Simulation summary

scandium tungsten carbide Sc2W2C3 (space group C2/m), (001) slab, 15.5 Å slab; r2SCAN; surface energy 2.29 J/m2
V2MnRu3 (space group P4/mmm), (101) surface, 11.3 Å film; r2SCAN (remark: not the ground state; doubtful); surface energy 2.81 J/m2
ZrTiAs2 (space group P-3m1), (11-20) surface, 5.5 Å film; PBEsol; surface energy 1.63 J/m2
aluminium nitride (110) (space group P4_2/mnm), 13.1 Å slab; LDA (remark: doubtful: it includes the strain energy of another functional's geometry); surface energy 2.62 J/m2
FeSeS (space group P213), (001) surface, 5.5 Å film; PET-OMat-S (machine-learned potential); surface energy 0.86 J/m2
trichromium dicarbide (0001) (space group R-3c), 9.1 Å slab; SG4; surface energy 3.38 J/m2
CuH (space group P63mc), (11-20) surface, 4.2 Å film; PET-OMAD-S (machine-learned potential); surface energy 0.73 J/m2
Ca2ZnGa6 (space group C2/m), (110) surface, 10.1 Å film; PBEsol (remark: doubtful: the cells may differ in a second way, such as a distortion that only some of them made, so their differences needn't come from the stated change); surface energy 0.90 J/m2
Pd8Cu intermetallic (space group I4/mmm), (110) slab, 11.5 Å slab; r2SCAN; surface energy 1.71 J/m2
U2Co2Al intermetallic (space group P4/mbm), (100) slab, 10.5 Å slab; GAM (remark: doubtful: it includes the strain energy of another functional's geometry); surface energy 1.88 J/m2
molybdenum hemicarbide (010) (space group Pnnm), 5.2 Å slab; PBEsol; surface energy 3.36 J/m2
NdB3O6 (space group C2/c), (010) surface, 8.0 Å film; MACE-MPA-0 (machine-learned potential) (remark: doubtful: the cell's symmetry or starting geometry may have kept it from a lower structure); surface energy 1.77 J/m2
Pt3Ag intermetallic (space group R-3m), (11-20) slab, 4.1 Å slab; PET-OMat-S (machine-learned potential); surface energy 1.67 J/m2
Mn3Ni2 intermetallic (space group P4/mmm), (110) slab, 7.8 Å slab; r2SCAN+rVV10 (remark: doubtful: it includes the strain energy of another functional's geometry); surface energy 2.14 J/m2
HgTl4S2 (space group P-1), (100) surface, 15.5 Å film; MS-PBEl (remark: doubtful: it includes the strain energy of another functional's geometry); surface energy 0.11 J/m2
PdNi3 (space group C2/m), (010) surface, 6.4 Å film; LDA (remark: doubtful: it includes the strain energy of another functional's geometry); surface energy 2.86 J/m2
AuAl intermetallic (space group Pnma), (010) slab, 8.8 Å slab; LDA+SOC; surface energy 1.45 J/m2
WRu3 intermetallic (space group I4/mmm), (100) slab, 7.6 Å slab; r2SCAN; surface energy 3.27 J/m2
ScZrSi (space group P4/nmm), (100) surface, 4.0 Å film; MACE-MPA-0 (machine-learned potential); surface energy 1.27 J/m2
NiCu2Sn4 (space group C2/m), (001) surface, 10.3 Å film; r2SCAN+rVV10; surface energy 0.91 J/m2
CaPd2Sn intermetallic (space group Pmmn), (001) slab, 10.6 Å slab; PET-MAD-S 1.6 (machine-learned potential); surface energy 0.63 J/m2
ZrCo4Ge6 (space group I-42m), (100) surface, 9.2 Å film; PET-OMat-S (machine-learned potential); surface energy 1.57 J/m2
SrIrIn2 intermetallic (space group Cmcm), (001) slab, 12.1 Å slab; r2SCAN; surface energy 0.94 J/m2
Ca3Ag2F8 (space group P2/m), (100) surface, 13.3 Å film; SevenNet-0 (machine-learned potential); surface energy 0.24 J/m2
Mn3Co7 (space group P4/mmm), (101) surface, 9.6 Å film; HSE06 (remark: not the ground state; doubtful: it includes the strain energy of another functional's geometry); surface energy 1.81 J/m2
Hf2CoSn intermetallic (space group P2_1/m), (010) slab, 7.2 Å slab; HSEsol+SOC (remark: doubtful: it includes the strain energy of another functional's geometry); surface energy 1.87 J/m2
Mg3La4Co2 intermetallic (space group P2/m), (110) slab, 13.2 Å slab; PBEsol; surface energy 0.96 J/m2
AgCuZn2 intermetallic (space group R-3m), (11-20) slab, 4.1 Å slab; PBEsol; surface energy 1.27 J/m2
cadmium mercury zinc selenide Cd2HgZn2Se5 (space group R3m), (11-20) slab, 4.2 Å slab; HISS (remark: doubtful: it includes the strain energy of another functional's geometry); surface energy 0.24 J/m2
Ca3Au2AgIn3 intermetallic (space group P-62m), (10-10) slab, 13.7 Å slab; PBEsol; surface energy 0.97 J/m2
Co2Pt intermetallic (space group I4_1/amd), (001) slab, 16.4 Å slab; MEAM (force field); surface energy 2.47 J/m2
WRh2 (space group I41/amd), (101) surface, 7.6 Å film; LDA (remark: doubtful: it includes the strain energy of another functional's geometry); surface energy 3.46 J/m2